Simulation summary

LDA gives neutral antisite titanium on the hafnium sublattice (Ti_{Hf}) in monoclinic Hf2TiGeO8 [P2/m, monoclinic] (24 atoms per supercell, pure elements as reference) (remark: doubtful: it includes the strain energy of another functional's geometry) a defect formation energy of 1.4 eV.
HSE06 gives the (101) face of tetragonal La4RhPd [P4/mcc, tetragonal] (7.1 Å slab) a near-Fermi-level density of states (DOS, window half-width ≈ 0.2 eV) of 0.939 states/eV per atom.
PBEsol+DMFT gives a neutral palladium vacancy (V_{Pd}) (site 2 of 4) in orthorhombic Pd3Bi [Pmma, orthorhombic] (simulation box of 32 atoms) a maximum long-time d-shell magnetic moment in the paramagnetic phase of 0.017 μB and a maximum instantaneous local moment of a d shell of 0.656 μB.
PET-OMat-S (machine-learned potential) predicts that rhombohedral ordered CuCNSe0.25S0.75 [R3m, rhombohedral] has an elastic stiffness coefficient c44 of 10.80 GPa, a highest Gamma-point phonon wavenumber of the calculated cell of 2186 cm^-1, an enthalpy of mixing ΔH_mix from the R3m end members CuCNS and CuCNSe of 1.679 meV per atom, a Hill-averaged Poisson ratio of 0.330, a polycrystalline longitudinal sound velocity of 4.806 km s⁻¹ and an aggregate shear-wave velocity V_S of 2.422 km s⁻¹.
rVV10 gives a sheet of AgCoCl3 [Cmc21] (1 layer) (remark: not the ground state) a magnetization M of 0.6 μ_B/atom.
HSE06 predicts that a neutral Pt vacancy in Mo5Pt4 [I4/mmm] (27-atom cell, Mo-rich) (remark: doubtful: it includes the strain energy of another functional's geometry) has a defect formation energy of 3.1 eV.
HSE06 gives a substitutional nitrogen impurity at the oxygen site (N_{O}) (2-fold site) in orthorhombic Li2SO4 (lithium sulfate) [Cmcm, orthorhombic] (sublattice concentration 1/24) a calculated widest band gap in the vicinity of the Fermi level of 4.718 eV, a calculated HOMO-LUMO energy gap ΔE_HL of 2.833 eV, a total magnetic moment per cell of 1 μB and a highest spin magnetic moment among all atomic sites of 0.539 μB.
PBEsol gives substitutional platinum (Pt_{Ni}) in hcp nickel [P63/mmc, hexagonal] (sublattice concentration 1/36) an energy of substitution of -0.1 eV.
LDA gives Pb substituting for Si (site 8 of 9) in Sn6GeSi9 [Cm] (1 in 27) a calculated HOMO-LUMO energy gap ΔE_HL of 0.000 eV.
HISS gives the (010) face of monoclinic ordered Hg0.2Zn0.8S0.6Te0.4 [Cm, monoclinic] (8.1 Å slab) (remark: doubtful: it includes the strain energy of another functional's geometry) a γ_surf of 0.3 J/m².
r2SCAN predicts that orthorhombic Sc2AsPO8 [Amm2, orthorhombic] has a mean atomic volume of 12 A^3/atom.
AFQMC gives monoclinic AuAlS2 [C2/m, monoclinic] an atomisation energy per atom of 4.180 eV/atom.